DFT results

Task: estimate the MACE-MPA-0 (machine-learned potential) result for MnRhPd6 (Fmmm).
Answer: bulk modulus 150 GPa

Task: estimate the DFT (PBEsol) result for Cs2ZrClBr5 (I4mm, no. 107).
Answer: bulk modulus 11 GPa

Task: estimate the SevenNet-0 (machine-learned potential) result for Rb2AgCuTe2 (P-6m2, no. 187) (in the K2AgCuTe2 lattice).
Answer: bulk modulus 32 GPa

Q: What does SevenNet-l3i5 (machine-learned potential) give for Hf8Mo (I4/mmm, no. 139) (in the Ta8Mo lattice)?
A: The bulk modulus is 195 GPa.

Task: estimate the r2SCAN meta-GGA result for Cs2ScBr5 (P4/mmm, no. 123).
Answer: bulk modulus 11 GPa

Task: estimate the DFT (PBEsol) result for Ti2V2C3N (R-3m).
Answer: bulk modulus 306 GPa

Task: estimate the MACE-MPA-0 (machine-learned potential) result for Hf3RhFe2Al3 (P-62m, no. 189).
Answer: bulk modulus 130 GPa

Q: What does MACE-MPA-0 (machine-learned potential) give for SrNi3O4 (Cmmm, no. 65)?
A: The bulk modulus is 63 GPa.